According to GGA-PBE, chalcopyrite SnCdSb₂ has a C44 of 22.07 GPa, a Poisson's ratio (Voigt–Reuss–Hill average) of 0.298, a longitudinal acoustic velocity (polycrystalline average) of 3.309 km s⁻¹, a transverse sound velocity vt of the polycrystalline aggregate of 1.776 km s⁻¹ and an elastic Debye temperature θD of 177.8 K.
At the PET-OMat-S (machine-learned potential) level, Pb4ZnSe5 in I4/mmm shows a C44 of 4.89 GPa and a Poisson's ratio (Voigt–Reuss–Hill average) of 0.260.
According to PET-OMat-S (machine-learned potential), trigonal NiPtGe in P3m1 has a C44 of 33.07 GPa, a Poisson's ratio (Voigt–Reuss–Hill average) of 0.384, a longitudinal acoustic velocity (polycrystalline average) of 3.927 km s⁻¹, a transverse sound velocity vt of the polycrystalline aggregate of 1.702 km s⁻¹ and an elastic Debye temperature θD of 234.4 K.
According to LDA, tetragonal Al₂InNAs₂ in I4̄m2 has a C44 of 41.98 GPa.
At the PET-OMat-S+D3(BJ) (machine-learned potential) level, trigonal HfSSe in P3̄m1 shows a C44 of 15.71 GPa and a Poisson's ratio (Voigt–Reuss–Hill average) of 0.218.
According to GFN1-xTB (tight binding), rhombohedral Ga₃In₂P₅ in R3m has a C44 of 28.97 GPa, a Poisson's ratio (Voigt–Reuss–Hill average) of 0.297, a Vickers hardness predicted by an empirical model of 4.998 GPa, a longitudinal acoustic velocity (polycrystalline average) of 5.255 km s⁻¹, a transverse sound velocity vt of the polycrystalline aggregate of 2.821 km s⁻¹ and an elastic Debye temperature θD of 326.5 K.
According to GGA-PBEsol, ScLuO3 in P3m1 has a C44 of 93.80 GPa, a Poisson's ratio (Voigt–Reuss–Hill average) of 0.394, a longitudinal acoustic velocity (polycrystalline average) of 5.385 km s⁻¹, a transverse sound velocity vt of the polycrystalline aggregate of 2.255 km s⁻¹ and an elastic Debye temperature θD of 335.9 K.
At the PET-OMat-S (machine-learned potential) level, tetragonal Rh₆GeSi in P4/mmm shows a C44 of 112.9 GPa.
According to GFN1-xTB (tight binding), tetragonal Ge₃C in P4̄m2 has a C44 of 50.10 GPa, a Poisson's ratio (Voigt–Reuss–Hill average) of 0.291, a Vickers hardness predicted by an empirical model of 7.029 GPa, a longitudinal acoustic velocity (polycrystalline average) of 5.495 km s⁻¹, a transverse sound velocity vt of the polycrystalline aggregate of 2.986 km s⁻¹ and an elastic Debye temperature θD of 376.5 K.
At the MACE-MPA-0 (machine-learned potential) level, tetragonal SnNbC₂ in P4̄m2 shows a C44 of 33.99 GPa, a Poisson's ratio (Voigt–Reuss–Hill average) of 0.336, a longitudinal acoustic velocity (polycrystalline average) of 4.586 km s⁻¹, a transverse sound velocity vt of the polycrystalline aggregate of 2.278 km s⁻¹ and an elastic Debye temperature θD of 304.5 K.
According to SevenNet-l3i5 (machine-learned potential), tetragonal Cu₆SbSn in P4/mmm has a C44 of 13.67 GPa, a Poisson's ratio (Voigt–Reuss–Hill average) of 0.422, a longitudinal acoustic velocity (polycrystalline average) of 4.008 km s⁻¹, a transverse sound velocity vt of the polycrystalline aggregate of 1.468 km s⁻¹ and an elastic Debye temperature θD of 203.0 K.
According to PET-MAD-S 1.6 (machine-learned potential), tetragonal AgSrSeCl in P4/nmm has a C44 of 18.65 GPa, a Poisson's ratio (Voigt–Reuss–Hill average) of 0.302, a longitudinal acoustic velocity (polycrystalline average) of 3.578 km s⁻¹, a transverse sound velocity vt of the polycrystalline aggregate of 1.904 km s⁻¹ and an elastic Debye temperature θD of 218.1 K.
At the GGA-PBE level, W3Pt in Pm-3m shows a C44 of 184.6 GPa, a Poisson's ratio (Voigt–Reuss–Hill average) of 0.321, a longitudinal acoustic velocity (polycrystalline average) of 4.861 km s⁻¹, a transverse sound velocity vt of the polycrystalline aggregate of 2.494 km s⁻¹ and an elastic Debye temperature θD of 330.9 K.
At the GGA-PBEsol level, hexagonal PbMgLi₂ in P6₃/mmc shows a C44 of 13.74 GPa, a Poisson's ratio (Voigt–Reuss–Hill average) of 0.209, a longitudinal acoustic velocity (polycrystalline average) of 3.515 km s⁻¹, a transverse sound velocity vt of the polycrystalline aggregate of 2.132 km s⁻¹ and an elastic Debye temperature θD of 250.1 K.
At the MACE-MPA-0 (machine-learned potential) level, Na2TaNbO6 in R-3 shows a C44 of 24.41 GPa, a Poisson's ratio (Voigt–Reuss–Hill average) of 0.326, a longitudinal acoustic velocity (polycrystalline average) of 6.026 km s⁻¹, a transverse sound velocity vt of the polycrystalline aggregate of 3.060 km s⁻¹ and an elastic Debye temperature θD of 442.2 K.
According to MACE-MPA-0 (machine-learned potential), Ag2BiGaO4 in P-3m1 has a C44 of 15.00 GPa, a Poisson's ratio (Voigt–Reuss–Hill average) of 0.391, a longitudinal acoustic velocity (polycrystalline average) of 4.113 km s⁻¹, a transverse sound velocity vt of the polycrystalline aggregate of 1.738 km s⁻¹ and an elastic Debye temperature θD of 234.7 K.